r2SCAN molecular dynamics run on α-quartz SiO2(0001) with 9.7 geminal silanols per nm² and an OH-for-Cl exchange density of 6.3 nm⁻², one impact of a neutral 50 eV Ar atom, incident along the normal, on a line that passes 1.52 Å from Cl 0.7 Å above the top and 1.33 Å from O 2.2 Å below the top, slab at 0 K, depths below the host's highest atom, negative above it (remark: one trajectory, not a mean) finished: projectile nearest-neighbour distance after 441.3 fs = 2.42 angstrom